DFT results

compound  system  theory  remark  kinetic isotope effect on the forward rate, hydrogen over deuterium (at 125 °C)  kinetic isotope effect on the forward rate, hydrogen over deuterium (at 400 °C)
Si dangling bond (backed by two Si and one O) near the interface of SiO2 on Si(001) (model 3)  0.7 Å into the Si from interface 2, total charge 0, reaction: Si-H → H in one of that atom's back bonds  r2SCAN + harmonic transition-state theory  one path at one site in one model; only H's modes are counted, with one too many at the saddle; no tunnelling; the same calculation in HSE06 missed its lab check  1.4  1.2